Simulation summary

Task: estimate the r2SCAN-L result for an ultrathin sheet of monoclinic ZrSnS2Se2 (space group C2/m, monoclinic) (layer number N = 1).
Answer: ionisation energy 6.34 eV

Q: What does CAM-B3LYP give for Hf incorporated on the W sublattice (Hf(W)) in α-tungsten trioxide (space group P4/ncc, tetragonal) (1-in-8 replacement) (remark: doubtful)?
A: The total spin moment per cell is 0.500 μ_B and the largest local magnetic moment (spin contribution) is 0.257 μ_B.

Task: estimate the DFT-r2SCAN result for a (010) slab of monoclinic CuBiO2 (space group C2/m, monoclinic) (7.2 Å slab).
Answer: ionisation energy 4.55 eV

Task: estimate the DFT-r2SCAN result for Ti2Ta2Ru3Cu (space group R3m).
Answer: cell parameter a 4.391 Å and c-axis lattice parameter 21.58 Å

Task: estimate the DFT-HSE06 result for a neutral Rh-site vacancy (V(Rh)) in rhombohedral Ca2RhPt3 (space group R-3m, rhombohedral) (24-atom supercell, referenced to the pure elements) (remark: doubtful: it includes the strain energy of another functional's geometry).
Answer: formation energy 1.63 eV

Q: What does DFT-r2SCAN give for La3NiAl3Ge2 (space group P-62m)?
A: The density of electronic states g(E) within roughly 0.4 eV on either side of the Fermi level is 0.485 states/eV per atom.

Task: estimate the PET-OMat-S (machine-learned potential) result for Sn incorporated on the Mg sublattice (Sn(Mg)) in tetragonal MgLa4Zn (space group P4/mmm, tetragonal) (1-in-4 replacement).
Answer: energy of substitution -1.35 eV

Task: estimate the DFT-r2SCAN result for a neutral Zn-site vacancy (V(Zn)) (next to 1 Ir, 1 La and 12 Zn) in triclinic LaIrZn11 (space group P-1, triclinic) (26-atom supercell).
Answer: density of electronic states g(E) within roughly 0.4 eV on either side of the Fermi level 0.359 states/eV per atom

Task: estimate the DFT-r2SCAN result for a (001) slab of tetragonal TiTaGe (space group I4/mmm, tetragonal) (7.1 Å slab).
Answer: calculated band gap Eg 0.00 eV

Task: estimate the DFT (LDA) result for O incorporated on the N sublattice (O(N)) (site 2 of 2) in triclinic MgSc3N (space group P1, triclinic) (1-in-6 replacement).
Answer: density of electronic states g(E) within roughly 0.4 eV on either side of the Fermi level 0.980 states/eV per atom

Q: What does AM05 give for a (100) film of YInGaN3 (about 11 Å thick (on the ordered crystal's own axes), with Sb for the outermost N)?
A: The ionisation energy is 4.03 eV.

Task: estimate the DFT-HSE06 result for orthorhombic K2AuCoO4 (space group Amm2, orthorhombic).
Answer: cell parameter a 5.716 Å, b 4.437 Å, c-axis lattice parameter 11.85 Å, calculated density 4.397 g/cm³, mean nearest-neighbour distance 2.058 Å and smallest interatomic separation 1.820 Å

Q: What does DFT-PBEsol give for trigonal CsKCd2P2 (space group P-3m1, trigonal) (remark: without LO-TO splitting)?
A: The top zone-centre optical mode is 275 cm-1.

Q: What does DFT-HSE06 give for a neutral Pd-site vacancy (V(Pd)) (site 6 of 7) in orthorhombic PtPd14Bi (space group Amm2, orthorhombic) (32-atom supercell)?
A: The density of electronic states g(E) within roughly 0.4 eV on either side of the Fermi level is 1.089 states/eV per atom.

Task: estimate the DFT (LDA) result for Mg incorporated on the Bi sublattice (Mg(Bi)) in a sheet of BiSb3S3Te3 (1-in-4 replacement) (remark: doubtful).
Answer: total spin moment per cell 0.000 μ_B and largest local magnetic moment (spin contribution) 0.000 μ_B

Task: estimate the SevenNet-l3i5 (machine-learned potential) result for tetragonal Sc4BBi2 (space group I4/mmm, tetragonal).
Answer: elastic stiffness coefficient c44 17.04 GPa, Poisson's ratio (Voigt–Reuss–Hill average) 0.273, aggregate compressional wave velocity VP 4.114 km/s, transverse acoustic velocity vT in polycrystalline form 2.297 km/s and elastic-constant Debye temperature TD 266.5 K